Computed values

When the (100) surface of Zr3Cu2Zn (Fd-3m) is calculated with r2SCAN, the surface energy is 1.83 J/m2.

When In₄CdAs₄Se (R3m, No. 160) is calculated with r2SCAN, the volume is 28.6 Å³/atom.

When BiLa₃O₆ (Ia3̄, No. 206) is calculated with r2SCAN, the electron self-trapping energy is 0.85 eV, the depth of the self-trapped electron's level is 2.40 eV and the self-trapping energy of an electron on a metal or metalloid is 0.85 eV.

We ran r2SCAN on Al₃Fe₂Si (Fd3̄m, No. 227) and found that its density is 4.75 g/cm³, its energy above competing phases is 8 meV/atom, its cohesive energy is 4.38 eV/atom and its states at Fermi level is 0.32 per eV per atom.